Computed values

HSE06, as a correction to r2SCAN+rVV10 predicts that Te4O9 (0001) in #148 has an ionisation energy (IE) of the most stable crystal face calculated with HSE06 of 7.37 eV and a HSE06 electron affinity of 3.65 eV.
HSE06 predicts that CaMnSi2O6 in C2/c has a calculated band-gap energy of 4.6 eV.
r2SCANh predicts that sulvanite-type Cu3NbTe4 has a calculated band-gap energy of 1.6 eV.
r2SCAN gives the (211) surface of La2Cu5Ga3 in Ibam a specific surface energy of 1.2 J/m^2.
r2SCAN predicts that Mg3IrO6 in #148 has a crystal density of 5.54 g/cm^3 and a cohesive energy Ec of 5.00 eV atom⁻¹.
r2SCAN predicts that magnesium pyrovanadate in #15 has a modulus of elasticity in shear of 35 GPa and a Young's modulus of 88 GPa.
r2SCAN predicts that the (001) surface of HgMoO4 in C2/c has a specific surface energy of 0.5 J/m^2.
HSE06 predicts that Li16BeFe8B7O32 in C2 has a crystal density of 3.18 g/cm^3 and an energy above the convex hull of competing phases of 59 meV atom⁻¹.
r2SCAN gives La16ReO16Se3S8 in #8 a calculated band-gap energy of 1.1 eV.
r2SCAN gives Sr3Ag4Zn4 in #71 a modulus of elasticity in shear of 15 GPa and a Young's modulus of 41 GPa.
r2SCAN+rVV10 gives Sn2(BF4)F3 in #14 a crystal density of 4.30 g/cm^3, an energy above the convex hull of competing phases of 8 meV atom⁻¹ and a cohesive energy Ec of 4.67 eV atom⁻¹.
PBEsol predicts that Y2MgGe2 (110) in #127 has a workfunction of 3.4 eV.
r2SCAN predicts that SrCuIn4 in Cmcm has a crystal density of 6.95 g/cm^3, an energy above the convex hull of competing phases of 7 meV atom⁻¹, a cohesive energy Ec of 2.89 eV atom⁻¹ and a DOS at the Fermi level of 0.29 per eV per atom.
r2SCAN gives a neutral nickel monovacancy in Ni3In7 in #229 a change in net magnetic moment per vacancy of 0.00 Bohr magnetons.
DD-r2SCANH with spin-orbit coupling predicts that zirconium nitride fluoride in #59 has an excess of the smallest direct bandgap over the fundamental bandgap at the DD-r2SCANH level of 0.04 eV.
HSE06 predicts that Ba3Ti3O6(BO3)2 in #189 has a calculated smallest direct band-gap energy Eg,dir of 4.16 eV and a calculated fundamental gap including spin–orbit effects of 3.73 eV.
r2SCAN predicts that Zr4SiC2 in #194 has a formation enthalpy of -0.8 eV atom⁻¹.
r2SCAN predicts that FeRh6Ga5 in #65 has an atomic volume of 13 Å³ per atom.
r2SCAN predicts that Sr4FeO6 (010) in #15 has a CH4 adsorption energy ΔE_ads in the molecular state from r2SCAN of -0.16 eV.
r2SCAN gives Tl3NbO4 in #44 a bulk modulus of 23 GPa.
When BaSi2O5 (Pnma) is measured, the formation enthalpy is -585.5 kcal/mol, or -3.174 eV/atom (298 K). r2SCAN+rVV10 predicts that barium disilicate in #62 has a formation enthalpy of -3.2 eV atom⁻¹.
r2SCAN gives K2MgO2 in #72 a crystal density of 2.65 g/cm^3, an energy above the convex hull of competing phases of 11 meV atom⁻¹ and a cohesive energy Ec of 3.71 eV atom⁻¹.
r2SCANh predicts that La12TaSb3O28 in #12 has a calculated band-gap energy of 4.8 eV.
r2SCAN predicts that PtAl35N36 in P3m1 has a crystal density of 3.61 g/cm^3, an energy above the convex hull of competing phases of 64 meV atom⁻¹ and a cohesive energy Ec of 5.74 eV atom⁻¹.
r2SCAN predicts that BaTbAgS3 (11-2) in #12 has a specific surface energy of 0.6 J/m^2.
RPBE gives Ti4C3N (01-18) in #166 (remark: on (01−18), next to C and Ti) a dissociative adsorption barrier of gas-phase N2 (RPBE) of 2.33 eV, a DFT-RPBE energy of side-by-side N2 dissociation products of 0.40 eV and a RPBE transition-state energy for N2 dissociation of 2.33 eV.
r2SCAN gives NiGaAlO4 (110) in #74 a VBM depth below vacuum of 5.0 eV.
r2SCAN+rVV10 predicts that Rb3Mg2Br7 in #139 has a modulus of elasticity in shear of 11 GPa and a Young's modulus of 28 GPa.
r2SCAN gives Ag6ZnAl in #187 a total magnetic moment per atom of 0.0 Bohr magnetons per atom.
r2SCAN predicts that Ni2Ir in #63 has a formation enthalpy of 0.0 eV atom⁻¹.
r2SCAN predicts that MoSi15(CN2)8N16 in #1 has an atomic volume of 13 Å³ per atom.
r2SCAN predicts that ThNi2P2 in P4/nmm has a total magnetic moment per atom of 0.0 Bohr magnetons per atom.